The band of the bend of OH bonded to Si (the lower in wavenumber of 2 such; one mode per cell) at the reacting site after the step O-Ru(C5H5)* + H2O + H2O → O-Ru(OH)* + CpH + H2O (earlier: RuCp2 binds at O-H and loses Cp as CpH) on SiO2(101) (α-cristobalite, 4.9 single silanols/nm²) (cell covering 1.6 square nanometres) was studied in DFT-PBEsol (remark: not checked against measurements; the product may have lower forms), where its infrared intensity (per cell, field normal to the surface) equals 12 km/mol.
Within DFT-PBEsol, the band of the Si-N stretch of NH bonded to Hf and Si (mixed with the twist of NH2 bonded to Hf and Si; one mode per cell) at the reacting site after the step N-H* + N-Hf(NH2)3* → (N)2Hf(NH2)2* + NH3 (earlier: HfCl4 binds at N-H and loses Cl as HCl, then NH3 replaces the grafted group's Cl with NH2, releasing HCl (three times)) on NH2/NH-terminated β-Si3N4(0001) (6.0 NH2 nm⁻², 6.0 NH nm⁻²) (cell covering 1.5 square nanometres) (remark: not checked against measurements; the product may have lower forms) is found to have an infrared intensity (per cell, field normal to the surface) of 34 km/mol.
Within DFT-PBEsol, the band of the umbrella of CH3 bonded to Al (one mode per cell) at the reacting site after the step O-H* + O-AlMe2* → (O)2AlMe* + CH4 (earlier: AlMe3 monomer binds at O-H and loses Me as CH4) on amorphous InGaZnO4 with 6.9 OH/nm² (cell covering 1.2 square nanometres) (remark: not checked against measurements; one small patch, and a learned potential made the glass; another conformer than in r2SCAN+rVV10; the product may have lower forms) is found to have an infrared intensity (per cell, field normal to the surface) of 0.5 km/mol.
The band of the antisymmetric Hf-O stretch of O bonded to two Al and Hf (mixed with the skeletal bend at Al bonded to six O; the higher in wavenumber of 2 such; one mode per cell) at the reacting site after the step O-H* + (O)2HfCl2* → (O)3HfCl* + HCl (earlier: HfCl4 binds at O-H and loses Cl as HCl, then the grafted group loses Cl as HCl to another O-H) on hydroxylated (0001) surface of α-Al2O3 at a bridging OH coverage of 15.3 nm⁻² (cell covering 1.4 square nanometres) was studied in DFT-PBEsol (remark: not checked against measurements; the product may have lower forms; less sure, as it couples to atoms that were held), where its infrared intensity (per cell, field normal to the surface) equals 5.5 km/mol.
Within DFT-PBEsol, the band of the skeletal bend at Si bonded to three F and two Ru (mixed with the Ru-F stretch of F bonded to Ru and Si; the lower in wavenumber of 2 such; one mode per cell) at the reacting site before the step F* + SiF3* → SiF4 (earlier: SiF4 dissociates at its bond to F) on bare Ru(0001) surface (cell covering 1.0 square nanometres) (remark: not checked against measurements) is found to have an infrared intensity (per cell, field normal to the surface) of 0.0 km/mol.
Within DFT-PBEsol, the band of the up-and-down vibration of H bonded to three Rh (one mode per cell) at the reacting site before the step Et* + H* → C2H6 (earlier: C2H6 dissociates at a bond to H) on bare Rh(111) surface (cell covering 1.0 square nanometres) (remark: not checked against measurements) is found to have an infrared intensity (per cell, field normal to the surface) of 0.1 km/mol.
Within rev-vdW-DF2, the band of the symmetric C-H stretch of CH2 bonded to C and Ir (one mode per cell) at the reacting site after the step Pt(MeCp)Me3 → C9H15Pt* + H* (Pt(MeCp)Me3 dissociates at a C-H bond of the ring's methyl) on bare Ir(111) surface (cell covering 1.0 square nanometres) (remark: not checked against measurements; the product may have lower forms) is found to have an infrared intensity (per cell, field normal to the surface) of 0.7 km/mol.
The band of the bend of SiH bonded to Ge and two Si (mixed with the bend of SiH bonded to three Si; 3 modes per cell) beside the reacting site before the step SiH2Cl2(g) → SiHCl2* + H* (at two bonded surface atoms (bare Ge and bare Ge)) on otherwise hydrogen-covered silicon (110) face (cell covering 1.3 square nanometres) was studied in r²SCAN+rVV10 (remark: not checked against measurements), where its infrared intensity (per cell, field normal to the surface) equals 2.5 km/mol.
The band of the N-H stretch of weakly hydrogen-bonded NH bonded to Ga and Si (one mode per cell) at the reacting site after the step N-H* + SiMe3(NMe2) → N-SiMe3* + HNMe2 on GaN(10-10) with all Ga on-top sites singly occupied by NH2 and all N on-top sites by H (cell covering 1.0 square nanometres) was studied in rev-vdW-DF2 (remark: not checked against measurements; the product may have lower forms), where its infrared intensity (per cell, field normal to the surface) equals 1.5 km/mol.
Within r²SCAN+rVV10, the band of the skeletal bend at S bonded to C and three O (mixed with the bend of OH bonded to two Hf; the higher in wavenumber of 2 such; 4 modes per cell) at the reacting site after the step OH* + MeSO3H → O3SMe* + H2O on hydroxylated m-HfO2(-111) with 2.3 terminal and 2.3 bridging OH groups per nm² (cell covering 1.3 square nanometres) (remark: not checked against measurements; the product may have lower forms) is found to have an infrared intensity (per cell, field normal to the surface) of 53 km/mol.
Within rev-vdW-DF2, the band of the Al-O stretch of OH bonded to Al and Hf (one mode per cell) at the reacting site after the step O-H* + Hf(NMe2)4 → O-Hf(NMe2)3* + HNMe2 on AlN(10-10) with all Al on-top sites singly occupied by OH and all N on-top sites by H (cell covering 0.9 square nanometres) (remark: not checked against measurements; the product may have lower forms) is found to have an infrared intensity (per cell, field normal to the surface) of 32 km/mol.
Within r²SCAN+rVV10, the band of the bend of SH bonded to three Mo (the higher in wavenumber of 2 such; one mode per cell) at the reacting site after the step H2S → SH* + H* (H2S dissociates at a bond to H) on Mo(110) with 0.5 ML O in threefold hollows, (2×1) (cell covering 1.1 square nanometres) (remark: not checked against measurements; the product may have lower forms) is found to have an infrared intensity (per cell, field normal to the surface) of 7.8 km/mol.
The band of the wag of SiH2 bonded to two Si (mixed with the twist of SiH2 bonded to two Si; rock of SiH3 bonded to Si; one mode per cell) at the reacting site after the step Si2H6(g) → Si2H5* + H* (at the two atoms of one dimer (bare Si and bare Si)) on clean Si0.5Ge0.5(001) (2 × 1) (cell covering 2.5 square nanometres) was studied in DFT-PBEsol (remark: not checked against measurements; the product may have lower forms), where its infrared intensity (per cell, field normal to the surface) equals 2.0 km/mol.